Calculated properties

[PBE] Ba2LaNbO6 [C2/m, #12], +2% (100) biaxial strain, out-of-plane dimension fixed: energy relative to the unstrained structure = 10.92 meV atom⁻¹, mean in-plane stress σ_∥ (positive = tensile) = 5.300 GPa
[MACE-MPA-0 (machine-learned potential)] Li2NbO6Ta [R-3, #148], ε_[11-20] = +3%, uniaxial: energy relative to the unstrained structure = 6.630 meV atom⁻¹, uniaxial normal stress (compression negative) = 6.408 GPa
[PBEsol] Ge3Si [P-6m2, #187], ε_[1-100] = -1%, uniaxial: energy relative to the unstrained structure = 0.873 meV atom⁻¹, uniaxial normal stress (compression negative) = -1.206 GPa
[PBE] orthorhombic PtSi, under biaxial strain of -1.2% in the (001) plane: energy relative to the unstrained structure = 3.858 meV atom⁻¹, mean in-plane stress σ_∥ (positive = tensile) = -3.327 GPa
[PBE] LiNRu [P63mc, #186], under biaxial strain of +1.6% in the (0001) plane: energy relative to the unstrained structure = 8.135 meV atom⁻¹, mean in-plane stress σ_∥ (positive = tensile) = 6.395 GPa
[optB86b-vdW] S3Se2Sn4Te3 [Pm, #6], under uniaxial strain of -3.6% in the [010] direction, other dimensions fixed (remark: doubtful: it includes the strain energy of another functional's geometry): energy relative to the unstrained structure = 13.67 meV atom⁻¹
[PET-MAD-S 1.6 (machine-learned potential)] HfPtS4, isolated sheet, +0.5% in-plane biaxial strain: energy relative to the unstrained structure = 0.436 meV atom⁻¹, average in-plane stress σ_2D (+ tensile, − compressive) = 0.378 N/m
[PET-OMat-S (machine-learned potential)] Ba2O6TaTi [P4/mmm, #123], +2% (100) biaxial strain, out-of-plane dimension fixed: energy relative to the unstrained structure = 11.50 meV atom⁻¹, mean in-plane stress σ_∥ (positive = tensile) = 6.333 GPa
[PET-OMat-S (machine-learned potential)] Ba2O6SnTi [Amm2, #38], under uniaxial strain of +2.4% in the [100] direction, other dimensions fixed: energy relative to the unstrained structure = 5.877 meV atom⁻¹, uniaxial normal stress (compression negative) = 5.296 GPa
[PET-OMat-S+D3(BJ) (machine-learned potential)] Ba2O6TiZr [P4/mmm, #123], +2% (100) biaxial strain, out-of-plane dimension fixed: energy relative to the unstrained structure = 12.78 meV atom⁻¹, mean in-plane stress σ_∥ (positive = tensile) = 7.022 GPa
[PBE] Co3Pd [R-3m, #166], under biaxial strain of -1.5% in the (0001) plane (remark: doubtful): energy relative to the unstrained structure = 6.780 meV atom⁻¹
[PBE] MoReS2Te2 [Imm2], +1.5% biaxial strain in the (001) plane: energy relative to the unstrained structure = 2.425 meV atom⁻¹, mean in-plane stress σ_∥ (positive = tensile) = 0.953 GPa
[PBE] Cd2SeTe2Zn [Imm2, #44], under biaxial strain of +3% in the (100) plane: energy relative to the unstrained structure = 12.50 meV atom⁻¹, mean in-plane stress σ_∥ (positive = tensile) = 2.068 GPa
[PET-OMAD-S+D3(BJ) (machine-learned potential)] ISSb [Pnma, #62], ε_[001] = +2.25%, uniaxial: energy relative to the unstrained structure = 1.165 meV atom⁻¹, uniaxial normal stress (compression negative) = 0.617 GPa
[MACE-MPA-0 (machine-learned potential)] MnSi2V [P21, #4], ε_[010] = -2.4%, uniaxial: energy relative to the unstrained structure = 5.787 meV atom⁻¹, uniaxial normal stress (compression negative) = -6.255 GPa
[GFN1-xTB (tight binding)] rock-salt PbTe [Fm-3m, #225], ε_[001] = +1.5%, uniaxial: energy relative to the unstrained structure = 6.460 meV atom⁻¹, uniaxial normal stress (compression negative) = 4.426 GPa